DFT results

At the MACE-MPA-0 (machine-learned potential) level, Mg3TlInGa3 (space group C2) shows an energy of mixing ΔE_mix (reference states: Mg3In2Ga3 and Mg3Tl2Ga3, both in space group Immm) of 4.190 meV per atom.